First-principles data

- 2H-WS2 (P63/mmc) with P on 1% of the S sites (3.7×10²⁰ cm⁻³), bulk layered crystal, periodic array of neutral dopants, at the undoped r2SCAN+rVV10 lattice, no spin-orbit coupling: TASK on r2SCAN+rVV10 geometries (remark: not checked against measurements) Fermi level below the valence band edge (undoped host with as many holes in jellium) 0.279 eV
- crystalline Si3Ge (P-4m2) with 3.8×10²⁰ cm⁻³ of B impurities at 3.12% Ge-site occupancy, ordered alloy, neutral dopants in a periodic supercell, undoped r2SCAN lattice parameters, without SOC: HSE06 on r2SCAN geometries (remark: not checked against measurements) Fermi level below the valence band edge (undoped host with as many holes in jellium) 0.186 eV
- Cd-doped GaAs (F-43m, 3.4×10²⁰ cm⁻³, 1.56% of Ga sites substituted), periodic neutral impurities, r2SCAN lattice of the undoped host, spin-orbit coupling neglected: LAK on r2SCAN geometries (remark: not checked against measurements) Fermi level below the valence band edge (undoped host with as many holes in rigid bands) 0.141 eV, density of states at the Fermi level (undoped host with as many holes in rigid bands) 3.7e+21 per eV per cm³
- 2H-MoSe2 (P63/mmc) with Nb on 12.5% of the Mo sites (2.0×10²¹ cm⁻³), bulk layered crystal, periodic array of neutral dopants, at the undoped r2SCAN+rVV10 lattice, no spin-orbit coupling: HSE06 on r2SCAN+rVV10 geometries (remark: not checked against measurements) Fermi level below the valence band edge (undoped host with as many holes in rigid bands) 0.461 eV, density of states at the Fermi level (undoped host with as many holes in rigid bands) 1.3e+22 per eV per cm³
- C-doped InAs (F-43m, 6.25% of As sites substituted, 1.1×10²¹ cm⁻³), periodic dopant array, charge state q = 0, cell fixed to the undoped r2SCAN+rVV10 lattice, no SOC: LAK on r2SCAN geometries (remark: not checked against measurements) Fermi level below the valence band edge (undoped host with as many holes in jellium) 0.271 eV
- 4H polytype of SiC (P6₃mc) in which aluminum occupies 1.56% of the silicon sites (7.6×10²⁰ dopants per cm³), neutral dopant in a periodic supercell, hexagonal site with 4 C neighbors, undoped r2SCAN lattice parameters, 3m site symmetry, without SOC: TASK on r2SCAN geometries (remark: not checked against measurements; another form is close in energy, and other methods may prefer it) Fermi level below the valence band edge (undoped host with as many holes in jellium) 0.138 eV
- Si3Ge (P-4m2) containing 1.5×10²¹ In atoms/cm³ in place of 12.5% of the Ge atoms, ordered alloy, neutral dopants in a periodic supercell, undoped r2SCAN lattice parameters, without SOC: TASK on r2SCAN geometries (remark: not checked against measurements) Fermi level below the valence band edge (undoped host with as many holes in rigid bands) 0.479 eV, density of states at the Fermi level (undoped host with as many holes in rigid bands) 5.3e+21 per eV per cm³
- 2H-phase MoSe2 (P63/mmc) with 2% Ta-for-Mo substitution (dopant concentration 3.2×10²⁰ cm⁻³), layered bulk, periodic dopants (q = 0), undoped r2SCAN+rVV10 cell, w/o SOC: TASK on r2SCAN+rVV10 geometries (remark: not checked against measurements) Fermi level below the valence band edge (undoped host with as many holes in jellium) 0.190 eV
- Be-doped InAs (F-43m, 5.6×10²⁰ cm⁻³, 3.12% of In sites substituted), periodic dopant array, charge state q = 0, cell fixed to the undoped r2SCAN+rVV10 lattice, no SOC: DFT-r2SCAN (remark: not checked against measurements) Fermi level below the valence band edge (undoped host with as many holes in jellium) 0.181 eV
- 3C-SiC (F-43m) with B on 6.25% of the Si sites (3.0×10²¹ cm⁻³), periodic array of neutral dopants, at the undoped r2SCAN lattice, no spin-orbit coupling: HSE06 on r2SCAN geometries (remark: not checked against measurements) Fermi level below the valence band edge (undoped host with as many holes in rigid bands) 0.271 eV, density of states at the Fermi level (undoped host with as many holes in rigid bands) 1.5e+22 per eV per cm³
- Si-doped InAs (F-43m, 6.25% of As sites substituted, 1.1×10²¹ cm⁻³), periodic dopant array, charge state q = 0, cell fixed to the undoped r2SCAN+rVV10 lattice, no SOC: DFT-r2SCAN (remark: not checked against measurements) Fermi level below the valence band edge (undoped host with as many holes in jellium) 0.280 eV
- InP (F-43m) with Ge on 6.25% of the P sites (1.2×10²¹ cm⁻³), periodic array of neutral dopants, at the undoped r2SCAN+rVV10 lattice, no spin-orbit coupling: TASK on r2SCAN geometries (remark: not checked against measurements) Fermi level below the valence band edge (undoped host with as many holes in rigid bands) 0.286 eV, density of states at the Fermi level (undoped host with as many holes in rigid bands) 6.8e+21 per eV per cm³